Computed values

Crystal	Symmetry	Case	Theory	Remark	Result
Ge(100)-(2×1), with one F on each dimer atom	-	etch step (*Ge)2GeF2 + H(g) → (*Ge)GeHF2 + *Ge• (H• breaking the Ge-Ge back bond; once the site has reacted with 1 F2), 1.28 nm² cell	HSE06-D3(BJ)//r²SCAN+rVV10 with a ωB97M-V cluster correction	not checked against measurements	reaction energy ΔEr (product relative to isolated reactants) -1.40 eV
nickel disilicide	Fm-3m	vacancy-assisted Sn migration, occupying the Si lattice site, associated with a missing Si atom	r2SCAN	this method missed its lab check; an upper bound	Q at fixed vacancy concentration 1.00 eV
disilicon dinitride oxide	Cmc21	Co_{Si} center, net magnetization 4 μB (q = -1), 3 μB (q = -2)	DD-r²SCAN	-	transition level ε(-/2-) measured from the VBM 4.24 eV; transition level ε(-/2-) measured down from the CBM 3.81 eV
titanium trialuminide	I4/mmm	mode I cleavage on (100), tI8 D0₂₂, cut between layers 1.91 Å apart, each half ending in a mixed Ti,Al plane	r2SCAN	r2SCAN probably overstates the clean faces' magnetism	normal traction Tn at rigid opening δ = 1.05 Å 22.2 GPa; normal traction Tn at rigid opening δ = 1.4 Å 16.4 GPa; normal traction Tn at rigid opening δ = 1.9 Å 8.30 GPa; normal traction Tn at rigid opening δ = 2.6 Å 2.65 GPa; normal traction Tn at rigid opening δ = 3.6 Å 0.71 GPa
hafnium zirconate	Pc	C_{O}–Y_{Zr} complex, polar orthorhombic phase, Hf and Zr in alternate (001) planes, charge +2, spin 1/2, on the O site with 2 Hf and 2 Zr at a mean 2.19 Å, about C1 symmetry, nucleus: Y with 7 O at 2.11 to 2.82 Å, part of the defect, 3.3 Å from the atom with the most spin	HSE06	the isotropic part lacks core polarization	⁸⁹Y principal hyperfine coupling constant (smallest in magnitude) 0.30 MHz; yttrium-89 principal hyperfine coupling of intermediate magnitude 0.46 MHz; yttrium-89 principal hyperfine coupling of greatest magnitude 0.52 MHz
amorphous Ta2O5 surface with an OH density of 4.7 nm⁻²	-	reaction O-H* + Ti(OiPr)4 → O-Ti(OiPr)3* + iPrOH (first ligand exchange), 1.27 nm² supercell	RPBE//r²SCAN+rVV10	r2SCAN+rVV10 missed its lab check on barriers; one patch of a glass that a learned potential made; the path ends above the lowest product, and the step's own rise may be far lower	overall barrier height, largest energy difference between any state and a later, higher one, counting desorption 0.69 eV
Mn substituting for Ti at the coincidence interface of C54 TiSi2(001) with two sheets of graphene	-	one solute per 0.59 nm², 1:4 surface-cell ratio, relative rotation 0.1°, graphene under -2.8% and -3.4% strain, lattice constants a < b < c	RPBE+D4	the same calculation in r2SCAN missed its lab check; an idealized interface, with no sites tried inside the graphene; the fracture surfaces are metastable	Rice-Wang ΔW_sep per solute, solute retained on the cleaved TiSi2 surface (< 0 embrittling) -0.07 eV
zincblende boron monophosphide	-	Mn_{B} center	r²SCAN with HSE06 band edges	a further charge may be stable; a charge may not be stable; this method missed its lab check	lowest stable defect charge state -1 e
β-Si3N4(10-10) with 4.5 NH2 and 4.5 NH per nm²	-	etch step (*N)Si(OH)3 + H2O(g) + H2O(g) → *NH + H2O(g) + Si(OH)4(g) (H2O breaking the last Si-N back bond, with a second H2O as the proton's relay; once the site has reacted with 2 H2O; the site also has a dative bond to *NH2), 1.32 nm² cell	HSE06-D3(BJ)//r²SCAN+rVV10	not checked against measurements	energy of co-adsorption of both molecules prior to reaction (exothermic negative) -1.32 eV; reaction energy ΔEr (free reactants → free products) -0.09 eV; energy change on forming the adsorbed products from the separated reactants -1.68 eV; energy cost of releasing both volatile products from the surface into the gas phase 1.60 eV
amorphous multicomponent oxide with In, Ga and Zn cations in a mole ratio of 1:4:1	-	Ga atom (bonded to 3 O and 1 H; to 4 O without the defect; 1.76 Å from the defect) at an O vacancy holding one H (charge +1; as H on metal; the missing O was bonded to 1 In and 2 Ga; nearest metals Ga at 1.8 Å, Ga at 1.9 Å, In at 2.4 Å, Ga at 3.2 Å and Ga at 3.5 Å)	HSE06 on r²SCAN geometries	such values missed their lab check; a learned potential made the glass	C_Q(⁷¹Ga) 25.3 MHz
gas-phase abstraction Cu(acac)2 + O → Cu(CH3C(O)CHC(CH2)O)(acac) + OH	-	acac: acetylacetonate	PW6B95-D3(BJ)//ωB97X-D3(BJ)	the same calculation in ωB97M-V missed its lab check on activation energies	ΔH‡(298 K) relative to separated reactants on the doublet surface 88.8 kJ/mol
amorphous In-Ga oxide (In:Ga = 3:1)	-	Ga atom (bonded to 5 O; 2.45 Å from the defect) at an O vacancy holding one H (charge +1; as H on metal; the missing O was bonded to 3 In and 1 Ga; nearest metals In at 2.1 Å, In at 2.1 Å, Ga at 2.4 Å, In at 2.6 Å and In at 3.6 Å)	r2SCAN	not checked against measurements; a learned potential made the glass; without the cell's charged background, about 0.2 eV higher per unit of positive charge; with the core hole its sign may differ	Ga 1s binding energy shift in the initial-state approximation, relative to the Ga mean in the pristine film 0.40 eV; defect-induced initial-state shift in the Ga 1s binding energy of the same atom 0.27 eV